{"formula": "amorphous Si₃N₄ film surface with NH₂ and NH site densities of 4.3 and 4.3 nm⁻², respectively", "case": "reaction [C2H3O2]* + Ru(dmpd)2 → dmpd* + [C2H3O2]Ru(dmpd) (Ru(dmpd)2 = bis(2,4-dimethylpentadienyl)ruthenium) at a full inhibitor layer of acetic acid (bound by AcOH + NH2* → C2H3O2* + NH3; 4.3 per nm²), 1.16 nm² slab cell, gas phase at 10 Pa", "xc": "transition-state theory on r2SCAN+rVV10", "remark": "not checked against measurements; from a constrained structure, not a true saddle; its edge-sharing tetrahedra may be unusually reactive; one patch of a glass that a learned potential made; the final products' energy is unknown; the slab has a lower form; with estimated vibrations", "log10 of the net rate per site in s⁻¹, ignoring competing reactions (150 °C)": -60.0, "log10 of the net rate per site in s⁻¹, ignoring competing reactions (250 °C)": -49.0, "log10 of the net rate per site in s⁻¹, ignoring competing reactions (350 °C)": -41.4}
{"formula": "clean (110) facet of Mo", "case": "reaction MoCp2H2 → C10H11Mo* + H* (by C-H scission; MoCp2H2 = bis(cyclopentadienyl)dihydridomolybdenum) at a full inhibitor layer of butanethiol (bound by BuSH → C4H9S* + ½ H2; 5.9 per nm²), 1.54 nm² slab cell, gas phase at 10 Pa", "xc": "transition-state theory on rev-vdW-DF2//r2SCAN+rVV10", "remark": "not checked against measurements; a structure isn't fully relaxed; from a constrained structure, not a true saddle; the final products' energy is unknown; the inhibitors move aside, over an unknown barrier; with estimated vibrations", "log10 of the net rate per site in s⁻¹, ignoring competing reactions (150 °C)": -56.5, "log10 of the net rate per site in s⁻¹, ignoring competing reactions (250 °C)": -46.0, "log10 of the net rate per site in s⁻¹, ignoring competing reactions (350 °C)": -38.8}
{"formula": "a-HfO₂ slab with 6.7 surface OH per nm²", "case": "reaction Hf(NEtMe)4 → HfC12H32N4(H)* (in which the surface's O-H bond parts, with what it took from the surface in brackets; Hf(NEtMe)4 = tetrakis(ethylmethylamido)hafnium) at a full inhibitor layer of butylphosphonic acid (bound by BuPO3H2 + OH* → PC4H10O3* + H2O; 3.3 per nm²), less one molecule per cell,, 1.19 nm² slab cell, gas phase at 10 Pa", "xc": "transition-state theory on rev-vdW-DF2//r2SCAN+rVV10", "remark": "not checked against measurements; from a constrained structure, not a true saddle; one patch of a glass that a learned potential made; the product can fall back, so it assumes a further step that takes 1 s; with estimated vibrations", "log10 of the net rate per site in s⁻¹, ignoring competing reactions (150 °C)": -0.4, "log10 of the net rate per site in s⁻¹, ignoring competing reactions (250 °C)": -4.2, "log10 of the net rate per site in s⁻¹, ignoring competing reactions (350 °C)": -6.8}
{"formula": "Si(100)-(2×1), with one H on each dimer atom", "case": "reaction Hacac → acac* + H* (by O-H scission, opening one of the surface's Si-Si bonds; Hacac = acetylacetone (enol)), 1.18 nm² cell, gas at 10 Pa", "xc": "transition-state theory on r2SCAN+rVV10", "remark": "this method missed its lab check on sticking probabilities; the product can fall back, so it assumes a further step that takes 1 s; the saddle may be that of another motion; with estimated vibrations", "log10 of the net rate per site in s⁻¹, ignoring competing reactions (150 °C)": -12.8, "log10 of the net rate per site in s⁻¹, ignoring competing reactions (250 °C)": -10.5, "log10 of the net rate per site in s⁻¹, ignoring competing reactions (350 °C)": -9.7, "log10 of the net rate per site in s⁻¹, ignoring competing reactions (450 °C)": -10.1}
{"formula": "O-Ru(CO)₃(tmm·H)* on amorphous SiO₂ (4.1 OH nm⁻²) formed by chemisorption of Ru(tmm)(CO)₃ at a surface O-H site", "case": "reaction Ru(CO)3(tmm·H)* + H2 → RuH(CO)3(tmm·H)* + H* (with that H on an atom that held the fragment), 1.45 nm² slab cell, gas phase at 10 Pa", "xc": "transition-state theory on optB88-vdW//r2SCAN+rVV10", "remark": "not checked against measurements; a by-product's leaving isn't counted; a product has no bond to the surface, and might desorb; one patch of a glass that a learned potential made; other bonds change too; the product can fall back, so it assumes a further step that takes 1 s; the slab has a lower form; with estimated vibrations", "log10 of the net rate per site in s⁻¹, ignoring competing reactions (150 °C)": -12.1, "log10 of the net rate per site in s⁻¹, ignoring competing reactions (250 °C)": -9.3, "log10 of the net rate per site in s⁻¹, ignoring competing reactions (350 °C)": -8.9, "log10 of the net rate per site in s⁻¹, ignoring competing reactions (450 °C)": -9.2}
{"formula": "m-ZrO₂(-111) hydroxylated with 4.5 bridging OH nm⁻²", "case": "reaction Ru(dmbd)(CO)3 → RuC9H10O3* (in which its C bonds to the surface's O; Ru(dmbd)(CO)3 = tricarbonyl(2,3-dimethylbutadiene)ruthenium), 1.33 nm² slab cell, gas phase at 10 Pa", "xc": "transition-state theory on ωB97M-V//r2SCAN+rVV10", "remark": "r2SCAN+rVV10 missed its lab check on sticking probabilities; the product can fall back, so it assumes a further step that takes 1 s; with estimated vibrations", "log10 of the net rate per site in s⁻¹, ignoring competing reactions (150 °C)": -8.1, "log10 of the net rate per site in s⁻¹, ignoring competing reactions (250 °C)": -9.7, "log10 of the net rate per site in s⁻¹, ignoring competing reactions (350 °C)": -10.8, "log10 of the net rate per site in s⁻¹, ignoring competing reactions (450 °C)": -11.5}
{"formula": "clean (0001) facet of Ru", "case": "reaction Hf(MeCp)2Me(OMe) → C14H19HfO* + H* (by C-H scission; Hf(MeCp)2Me(OMe) = methoxo(methyl)bis(methylcyclopentadienyl)hafnium) at a full inhibitor layer of butanethiol (bound by BuSH → C4H9S* + ½ H2; 5.7 per nm²), 1.57 nm² slab cell, gas phase at 10 Pa", "xc": "transition-state theory on rev-vdW-DF2//r2SCAN+rVV10", "remark": "not checked against measurements; a surface atom is drawn up, over an unknown barrier; from a constrained structure, not a true saddle; the final products' energy is unknown; the inhibitors move aside, over an unknown barrier; with estimated vibrations", "log10 of the net rate per site in s⁻¹, ignoring competing reactions (150 °C)": -78.8, "log10 of the net rate per site in s⁻¹, ignoring competing reactions (250 °C)": -64.6, "log10 of the net rate per site in s⁻¹, ignoring competing reactions (350 °C)": -54.9}
{"formula": "bare C54-TiSi2(001)", "case": "reaction [C5H4N]* + MoO2Cl2 → Cl* + [C5H4N]MoO2Cl* at a full inhibitor layer of pyridine (bound by pyridine → C5H4N* + H*; 3.8 per nm²), 1.57 nm² cell, gas at 10 Pa", "xc": "transition-state theory on r2SCAN+rVV10", "remark": "not checked against measurements; from a constrained structure, not a true saddle; the adsorbed precursor is ionized, so this holds only at about one per cell; the product can fall back, so it assumes a further step that takes 1 s; the slab has a lower form; with estimated vibrations", "log10 of the net rate per site in s⁻¹, ignoring competing reactions (250 °C)": -12.3, "log10 of the net rate per site in s⁻¹, ignoring competing reactions (400 °C)": -12.6, "log10 of the net rate per site in s⁻¹, ignoring competing reactions (550 °C)": -12.9}
{"formula": "bare W(110)", "case": "reaction HfCp(NMe2)3 → Hf(C5H5)(NMe2)2* + NMe2* (HfCp(NMe2)3 = (cyclopentadienyl)tris(dimethylamido)hafnium) at a full inhibitor layer of butylphosphonic acid (bound by BuPO3H2 → PC4H10O3* + ½ H2; 5.4 per nm²), 1.48 nm² cell, gas at 10 Pa", "xc": "transition-state theory on optB88-vdW//r2SCAN+rVV10", "remark": "not checked against measurements; a surface atom is drawn up, over an unknown barrier; from a constrained structure, not a true saddle; the final products' energy is unknown; with estimated vibrations", "log10 of the net rate per site in s⁻¹, ignoring competing reactions (150 °C)": -111.8, "log10 of the net rate per site in s⁻¹, ignoring competing reactions (250 °C)": -91.8, "log10 of the net rate per site in s⁻¹, ignoring competing reactions (350 °C)": -78.2}
{"formula": "bare Pt(111)", "case": "reaction Mo(cht)(CO)3 → C10H7MoO3* + H* (by C-H scission; Mo(cht)(CO)3 = tricarbonyl(cycloheptatriene)molybdenum), 1.07 nm² cell, gas at 10 Pa", "xc": "transition-state theory on r2SCAN+rVV10", "remark": "this method missed its lab check on sticking probabilities; a lower, reacted state exists; assumes that the H is carried off; crowded by its periodic images; its electronic state is in doubt; the adsorbed molecule has a nearly broken bond", "log10 of the net rate per site in s⁻¹, ignoring competing reactions (150 °C)": 1.3, "log10 of the net rate per site in s⁻¹, ignoring competing reactions (250 °C)": 3.6, "log10 of the net rate per site in s⁻¹, ignoring competing reactions (350 °C)": 4.1, "log10 of the net rate per site in s⁻¹, ignoring competing reactions (450 °C)": 4.1}
{"formula": "a-TiO₂ slab with 4.1 surface OH per nm²", "case": "reaction O-[C6H11]* + MoO2Cl2 → O-MoOCl2(O[C6H11])* at a full inhibitor layer of 3-hexyne (bound by hexyne + H* → C6H11*; 2.7 per nm²), 1.46 nm² slab cell, gas phase at 10 Pa", "xc": "transition-state theory on HSE06-D3(BJ)//r2SCAN+rVV10", "remark": "not checked against measurements; an unconfirmed saddle; one patch of a glass that a learned potential made; the product can fall back, so it assumes a further step that takes 1 s; with estimated vibrations", "log10 of the net rate per site in s⁻¹, ignoring competing reactions (250 °C)": -7.3, "log10 of the net rate per site in s⁻¹, ignoring competing reactions (400 °C)": -8.7, "log10 of the net rate per site in s⁻¹, ignoring competing reactions (550 °C)": -9.5}
{"formula": "bare TiN(100)", "case": "reaction [C2H3O2]* + Mo(NtBu)2(NMe2)2 → NMe2* + [C2H3O2]Mo(NtBu)2(NMe2)* (Mo(NtBu)2(NMe2)2 = bis(tert-butylimido)bis(dimethylamido)molybdenum) at a full inhibitor layer of acetic acid (bound by AcOH → C2H3O2* + ½ H2; 5.6 per nm²), less one molecule per cell,, 1.78 nm² cell, gas at 10 Pa", "xc": "transition-state theory on optB88-vdW//r2SCAN+rVV10", "remark": "not checked against measurements; other bonds change too; the product can fall back, so it assumes a further step that takes 1 s; with estimated vibrations", "log10 of the net rate per site in s⁻¹, ignoring competing reactions (150 °C)": -17.0, "log10 of the net rate per site in s⁻¹, ignoring competing reactions (250 °C)": -15.5, "log10 of the net rate per site in s⁻¹, ignoring competing reactions (350 °C)": -15.9}
{"formula": "clean (111) facet of Cu", "case": "reaction [C4H9O3P]H* + Hf(NEtMe)4 → [C4H9O3P]Hf(NEtMe)3* + HNEtMe (Hf(NEtMe)4 = tetrakis(ethylmethylamido)hafnium) at a full inhibitor layer of butylphosphonic acid (bound by BuPO3H2 → PC4H10O3* + ½ H2; 5.4 per nm²), less one molecule per cell,, 1.48 nm² slab cell, gas phase at 10 Pa", "xc": "transition-state theory on r2SCAN+rVV10", "remark": "not checked against measurements; a chelated product may be lower; a product has no bond to the surface, and might desorb; an unconfirmed saddle; the reference layer relaxed to a lower form; the separated products may be too high; with estimated vibrations", "log10 of the net rate per site in s⁻¹, ignoring competing reactions (150 °C)": -16.4, "log10 of the net rate per site in s⁻¹, ignoring competing reactions (250 °C)": -14.4, "log10 of the net rate per site in s⁻¹, ignoring competing reactions (350 °C)": -13.0}
{"formula": "amorphous Ta2O5 with 4.7 OH per nm²", "case": "reaction HfCp2Cl2 → Hf(C5H5)2Cl* + Cl* (HfCp2Cl2 = dichlorobis(cyclopentadienyl)hafnium), 1.27 nm² cell, gas at 10 Pa", "xc": "transition-state theory on HSE06-D3(BJ)//r2SCAN+rVV10", "remark": "r2SCAN+rVV10 missed its lab check on sticking probabilities; one patch of a glass that a learned potential made; the product can fall back, so it assumes a further step that takes 1 s; the slab has a lower form", "log10 of the net rate per site in s⁻¹, ignoring competing reactions (150 °C)": -2.8, "log10 of the net rate per site in s⁻¹, ignoring competing reactions (250 °C)": -2.4, "log10 of the net rate per site in s⁻¹, ignoring competing reactions (350 °C)": -3.1, "log10 of the net rate per site in s⁻¹, ignoring competing reactions (450 °C)": -4.6}
{"formula": "amorphous Al2O3 with 7.2 OH per nm²", "case": "reaction O-H* + HfCl4 → O-HfCl3* + HCl at a full inhibitor layer of ethanol (bound by EtOH + OH* → C2H5O* + H2O; 5.4 per nm²), 1.11 nm² cell, gas at 10 Pa", "xc": "transition-state theory on ωB97M-V//r2SCAN+rVV10", "remark": "not checked against measurements; one patch of a glass that a learned potential made; the slab has a lower form; with estimated vibrations", "log10 of the net rate per site in s⁻¹, ignoring competing reactions (150 °C)": 1.7, "log10 of the net rate per site in s⁻¹, ignoring competing reactions (250 °C)": 1.7, "log10 of the net rate per site in s⁻¹, ignoring competing reactions (350 °C)": 1.4}
{"formula": "amorphous MoO₃ with an OH density of 4.1 nm⁻², as a model of native Mo oxide", "case": "reaction Ru(dmpd)2 → C14H21Ru* + H* (by C-H scission; Ru(dmpd)2 = bis(2,4-dimethylpentadienyl)ruthenium), 1.46 nm² slab cell, gas phase at 10 Pa", "xc": "transition-state theory on rev-vdW-DF2//r2SCAN+rVV10", "remark": "this method missed its lab check on sticking probabilities; a by-product's leaving isn't counted; a structure isn't fully relaxed; from a constrained structure, not a true saddle; includes a surface proton's move; its electronic state is in doubt; one patch of a glass that a learned potential made; the product can fall back, so it assumes a further step that takes 1 s; with estimated vibrations", "log10 of the net rate per site in s⁻¹, ignoring competing reactions (150 °C)": -20.0, "log10 of the net rate per site in s⁻¹, ignoring competing reactions (250 °C)": -19.7, "log10 of the net rate per site in s⁻¹, ignoring competing reactions (350 °C)": -19.5, "log10 of the net rate per site in s⁻¹, ignoring competing reactions (450 °C)": -19.3}
{"formula": "germanium (100) surface, 2×1 dimer reconstruction, with one hydrogen atom on each dimer atom", "case": "reaction Ge-H* + GeH4 → Ge-GeH3* + H2, 1.28 nm² slab cell, gas phase at 10 Pa", "xc": "transition-state theory on ωB97M-V//r2SCAN+rVV10", "remark": "r2SCAN+rVV10 missed its lab check on sticking probabilities; other bonds change too", "log10 of the net rate per site in s⁻¹, ignoring competing reactions (150 °C)": -22.5, "log10 of the net rate per site in s⁻¹, ignoring competing reactions (250 °C)": -17.7, "log10 of the net rate per site in s⁻¹, ignoring competing reactions (350 °C)": -14.5, "log10 of the net rate per site in s⁻¹, ignoring competing reactions (450 °C)": -12.1}
{"formula": "clean (0001) facet of Co", "case": "reaction MoO2Cl2 → MoOCl2* + O* at a full inhibitor layer of butanethiol (bound by BuSH → C4H9S* + ½ H2; 6.1 per nm²), 1.47 nm² slab cell, gas phase at 10 Pa", "xc": "transition-state theory on r2SCAN+rVV10", "remark": "not checked against measurements; from a constrained structure, not a true saddle; the inhibitors move aside, over an unknown barrier; the product can fall back, so it assumes a further step that takes 1 s; the top may be a constrained point on the way into the layer; with estimated vibrations", "log10 of the net rate per site in s⁻¹, ignoring competing reactions (250 °C)": -18.9, "log10 of the net rate per site in s⁻¹, ignoring competing reactions (400 °C)": -14.7, "log10 of the net rate per site in s⁻¹, ignoring competing reactions (550 °C)": -13.7}